Computed values

| formula | case | method | remark | result |
|---|---|---|---|---|
| Si-C scission of SiF3-C2H5 by F⁻ in water, modelling a low-k film before or after plasma exposure | plus 3 explicit H2O, etchant conc. 1 M, proceeding associatively | r²SCAN-D4/SMD//B3LYP-D4 | this method missed its lab check | overall free-energy barrier ΔG‡ (25 °C, largest climb from the reactants or any earlier minimum, even an off-pathway one) 110.8 kJ mol⁻¹; log10 of the per-bond transition state theory rate in s⁻¹ at 25 °C in 1 M etchant -6.6 |
| Ge-Si bond breaking by F⁻(aq) in SiGe modeled as a GeH2(SiH3)-SiH3 cluster | adduct-free direct pathway, 1 M etchant, 4 added explicit waters | ωB97M-V/SMD//B3LYP-D4 | this method missed its lab check; ωB97M-V's barriers for Ge and SiGe are far above those from measured etch rates | overall free-energy barrier ΔG‡ (25 °C, largest climb from the reactants or any earlier minimum) 166.7 kJ mol⁻¹; log10 of the per-bond transition state theory rate in s⁻¹ at 25 °C in 1 M etchant -16.4; log k2 (Eyring, per bond, k2 in M⁻¹ s⁻¹, 25 °C, infinite dilution) -16.4 |
| the aqueous oxidation of the Si-Si bond of Si(OH)3-SiH2CH3 (a cluster model of carbon-doped silicon) by HO2⁻ | 3 further explicit waters, etchant at 1 mol/L, multistep oxidation | LC-ωPBE-D3(BJ)/SMD//B3LYP-D4 | this method missed its lab check | overall free-energy barrier ΔG‡ (25 °C, largest climb from the reactants or any earlier minimum) 63.5 kJ mol⁻¹; log10 of the per-bond transition state theory rate in s⁻¹ at 25 °C in 1 M etchant 1.7 |
| aqueous cleavage of the Si-Si bond of SiF3-SiH2PH2 (a cluster model of phosphorus-doped silicon) by HF | associative alternative to the lowest reaction path identified, at 1 M etchant with 3 more explicit waters | r²SCAN-D4/SMD//B3LYP-D4 | this method missed its lab check | overall free-energy barrier ΔG‡ (25 °C, largest climb from the reactants or any earlier minimum) 96.9 kJ mol⁻¹ |
| the aqueous oxidation of the Si-C bond of Si(OH)F2-CH3 (a cluster model of a low-k organosilicate) by H2O2 with F⁻ | 3 further explicit waters, etchant at 1 mol/L, its parts already together, multistep oxidation | r²SCAN-D4/SMD//B3LYP-D4 | this method missed its lab check | overall free-energy barrier ΔG‡ (25 °C, largest climb from the reactants or any earlier minimum) 69.4 kJ mol⁻¹; log10 of the per-bond transition state theory rate in s⁻¹ at 25 °C with 1 M preformed etchant complex 0.6 |
| aqueous-phase oxidation of GeH2F-SiH3 (a model cluster for SiGe) with H2O2 at the Ge-Si bond | 3 extra explicit H2O, [etchant] = 1 M, multistep oxidation, not the lowest path found | PBE0-D3(BJ)/SMD//B3LYP-D4 | this method missed its lab check; ωB97M-V's barriers for Ge and SiGe are far above those from measured etch rates | overall free-energy barrier ΔG‡ (25 °C, largest climb from the reactants or any earlier minimum) 109.7 kJ mol⁻¹ |
| NH3-facilitated splitting of the Si–N linkage of Si(NHSiH3)F2-NHSiH3 (a molecular model of silicon nitride) by water in aqueous media | plus 3 explicit H2O, etchant conc. 1 M, proceeding associatively | ωB97M-V/SMD//B3LYP-D4 | this method missed its lab check; ωB97M-V's Si-N barriers are far below those from measured etch rates | overall free-energy barrier ΔG‡ (25 °C, largest climb from the reactants or any earlier minimum) 37.3 kJ mol⁻¹; log10 of the per-bond transition state theory rate in s⁻¹ at 25 °C in 1 M etchant 6.3; log k2 (Eyring, per bond, k2 in M⁻¹ s⁻¹, 25 °C, infinite dilution) 6.3 |
| Si-O bond breaking by H3PO4 in aqueous solution at the Si(OH)-O corner of a Si4O6 cage otherwise decorated with H, modelling SiO2 | plus 3 explicit H2O, etchant conc. 1 M, proceeding associatively | PBE0-D3(BJ)/SMD//B3LYP-D4 | this method missed its lab check | overall free-energy barrier ΔG‡ (25 °C, largest climb from the reactants or any earlier minimum) 48.5 kJ mol⁻¹; log10 of the per-bond transition state theory rate in s⁻¹ at 25 °C in 1 M etchant 4.3 |
| aqueous cleavage of the Ge-Si bond of Ge(OH)-Si at a corner of a ten-atom cage cut from silicon and capped with H, as on a (111) face, with Si elsewhere (a cluster model of SiGe) by F⁻ | associative alternative to the lowest reaction path identified, at 1 M etchant with 3 more explicit waters | LC-ωPBE-D3(BJ)/SMD//B3LYP-D4 | this method missed its lab check; ωB97M-V's barriers for Ge and SiGe are far above those from measured etch rates | overall free-energy barrier ΔG‡ (25 °C, largest climb from the reactants or any earlier minimum) 171.7 kJ mol⁻¹ |
| the aqueous cleavage of the In-N bond of InCl2(H2O)-NHIn(OH)2(H2O) (a cluster model of InN) by OH⁻ | 3 further explicit waters, etchant at 1 mol/L, hydrolysis | LC-ωPBE-D3(BJ)/SMD//B3LYP-D4 | this method missed its lab check; the metal has fewer neighbors than in many solids, so may react far more easily than its film; the metal may hold too few waters; ωB97M-V's barriers on metals are below measured ones; forms with a further bridge, which can be much lower, were left out | overall free-energy barrier ΔG‡ (25 °C, largest climb from the reactants or any earlier minimum) 59.9 kJ mol⁻¹; log10 of the per-bond transition state theory rate in s⁻¹ at 25 °C in 1 M etchant 2.3 |
| the aqueous cleavage of the B-N bond of B(NH2)2-NHB(NH2)2 (a cluster model of boron nitride) by water (helped by H3PO4) | 3 further explicit waters, etchant at 1 mol/L, associative path | r²SCAN-D4/SMD//B3LYP-D4 | this method missed its lab check; probably overstates the barrier, as another protonated group would leave first | overall free-energy barrier ΔG‡ (25 °C, largest climb from the reactants or any earlier minimum) 60.1 kJ mol⁻¹; log10 of the per-bond transition state theory rate in s⁻¹ at 25 °C in 1 M etchant 2.3 |
| H3O⁺-assisted Si–O bond cleavage by H3PO4 in the low-k organosilicate cluster model Si(CH3)(OH)2-OSiH3 in aqueous solution | microsolvated by 3 additional waters, 1 M etchant with its components preassociated, direct no-adduct channel other than the lowest identified | r²SCAN-D4/SMD//B3LYP-D4 | this method missed its lab check | overall free-energy barrier ΔG‡ (25 °C, largest climb from the reactants or any earlier minimum) 74.3 kJ mol⁻¹ |
| aqueous-phase reaction of F⁻ with Si(SiH3)F2-SiH3 (Si cluster model) that breaks the Si-Si bond | plus 2 explicit H2O, etchant conc. 1 M, proceeding associatively | LC-ωPBE-D3(BJ)/SMD//B3LYP-D4 | this method missed its lab check | overall free-energy barrier ΔG‡ (25 °C, largest climb from the reactants or any earlier minimum) 77.5 kJ mol⁻¹; log10 of the per-bond transition state theory rate in s⁻¹ at 25 °C in 1 M etchant -0.8 |
| the aqueous cleavage of the Si-N bond of SiF3-NHSi(CH3)3 (a cluster model of SiCN) by HF with H3O⁺ | 3 further explicit waters, etchant at 1 mol/L, its parts already together, associative path | r²SCAN-D4/SMD//B3LYP-D4 | this method missed its lab check; another path, with a much lower barrier, may be taken instead; ωB97M-V's Si-N barriers are far below those from measured etch rates | overall free-energy barrier ΔG‡ (25 °C, largest climb from the reactants or any earlier minimum, even an off-pathway one) 69.3 kJ mol⁻¹; log10 of the per-bond transition state theory rate in s⁻¹ at 25 °C with 1 M preformed etchant complex 0.7 |
| rupture of the silicon–carbon bond of the low-k organosilicate model compound Si(OH)3-CH3 by HF in an aqueous medium | etchant at 1 mol/L, no additional explicit waters, associative path | r²SCAN-D4/SMD//B3LYP-D4 | this method missed its lab check | overall free-energy barrier ΔG‡ (25 °C, largest climb from the reactants or any earlier minimum) 140.5 kJ mol⁻¹; log10 of the per-bond transition state theory rate in s⁻¹ at 25 °C in 1 M etchant -11.8 |
| oxidation of the Si–Si bond in the silicon cluster model SiF3–SiH2SiH3 by aqueous peracetic acid | stepwise oxidative pathway, 1 M etchant, 3 added explicit waters | r²SCAN-D4/SMD//B3LYP-D4 | this method missed its lab check | overall free-energy barrier ΔG‡ (25 °C, largest climb from the reactants or any earlier minimum) 23.5 kJ mol⁻¹; log10 of the per-bond transition state theory rate in s⁻¹ at 25 °C in 1 M etchant 8.7 |
| Si-Si bond oxidation of SiH3-SiH3 (silicon cluster model) by H2O2 in aqueous solution | 2 extra explicit H2O, [etchant] = 1 M, multistep oxidation, not the lowest path found | r²SCAN-D4/SMD//B3LYP-D4 | this method missed its lab check; a structure keeps a stray imaginary mode | overall free-energy barrier ΔG‡ (25 °C, largest climb from the reactants or any earlier minimum) 117.2 kJ mol⁻¹ |
| Si–N bond cleavage by H3PO4 together with H3O⁺ in the silicon nitride cluster model Si(OH)3-NHSi(OH)3 in aqueous solution | 3 additional explicit water molecules, 1 M preassociated etchant, associative pathway | r²SCAN-D4/SMD//B3LYP-D4 | this method missed its lab check; ωB97M-V's Si-N barriers are far below those from measured etch rates | overall free-energy barrier ΔG‡ (25 °C, largest climb from the reactants or any earlier minimum) 40.8 kJ mol⁻¹; log10 of the per-bond transition state theory rate in s⁻¹ at 25 °C with 1 M preformed etchant complex 5.6 |
| the aqueous cleavage of the Si-C bond of Si(OH)3-CH3 (a cluster model of a low-k organosilicate) by acid hydrolysis with H3O⁺ | 4 further explicit waters, etchant at 1 mol/L, dissociative path | DLPNO-CCSD(T)/CBS//B3LYP-D4 plus ωB97M-V/SMD solvation | this method missed its lab check; a structure keeps a stray imaginary mode; probably too high, as the hydronium must stay beside the bond | overall free-energy barrier ΔG‡ (25 °C, largest climb from the reactants or any earlier minimum) 175.5 kJ mol⁻¹; log10 of the per-bond transition state theory rate in s⁻¹ at 25 °C in 1 M etchant -18.0 |
| aqueous cleavage of the Si-O bond of Si(OH)3-OB(OH)2 (a cluster model of borosilicate glass) by HF with H3PO4 | explicit solvation by 3 extra waters, 1 molar etchant in preassociated form, associative channel, distinct from the lowest channel identified | ωB97M-V/SMD//B3LYP-D4 | this method missed its lab check | overall free-energy barrier ΔG‡ (25 °C, largest climb from the reactants or any earlier minimum) 66.2 kJ mol⁻¹ |
| the aqueous oxidation of the Si-Si bond of SiH2(OH)-SiF3 (a cluster model of silicon) by HO2⁻ | 3 further explicit waters, etchant at 1 mol/L, an alternative to the lowest path found, multistep oxidation | LC-ωPBE-D3(BJ)/SMD//B3LYP-D4 | this method missed its lab check | overall free-energy barrier ΔG‡ (25 °C, largest climb from the reactants or any earlier minimum) 67.0 kJ mol⁻¹ |
| the aqueous cleavage of the Si-H bond of Si(CH3)3-H (a cluster model of hydrogen-rich SiC or SiCO) by water | 3 further explicit waters, in pure water, direct path with no adduct | DLPNO-CCSD(T)/CBS//B3LYP-D4 plus ωB97M-V/SMD solvation | this method missed its lab check | overall free-energy barrier ΔG‡ (25 °C, largest climb from the reactants or any earlier minimum) 186.5 kJ mol⁻¹; common logarithm of the transition-state theory (TST) rate per bond per second in pure water at 25 °C -19.9 |
| acid hydrolysis of the Si–O bond in SiF3-OHf(OH)3 (hafnium silicate cluster model) with H3O⁺ in aqueous solution | plus 3 explicit H2O, etchant conc. 1 M, proceeding associatively | PBE0-D3(BJ)/SMD//B3LYP-D4 | this method missed its lab check; the metal has fewer neighbors than in many solids, so may react far more easily than its film; the metal may hold too few waters; forms with a further bridge, which can be much lower, were left out | overall free-energy barrier ΔG‡ (25 °C, largest climb from the reactants or any earlier minimum) 47.4 kJ mol⁻¹; log10 of the per-bond transition state theory rate in s⁻¹ at 25 °C in 1 M etchant 4.5 |
| breaking of the Si-O bond in Si(C(CH3)3)(OH)2-OSiH3 by HF in water (a low-k film or silane monolayer modelled as a cluster) | associative alternative to the lowest reaction path identified, at 1 M etchant with 3 more explicit waters | r²SCAN-D4/SMD//B3LYP-D4 | this method missed its lab check | overall free-energy barrier ΔG‡ (25 °C, largest climb from the reactants or any earlier minimum) 74.7 kJ mol⁻¹ |